## C<sub>3</sub>BrN (No. 11), external pressure of 8 GPa
HSE06+D3 results
a: 4.685 Å
unit-cell edge length b: 5.363 Å
unit cell dimension c: 5.678 Å
mass density: 3.092 g/cc
average nearest-neighbor distance: 1.295 Å
minimum distance from C to its nearest neighbors: 1.157 Å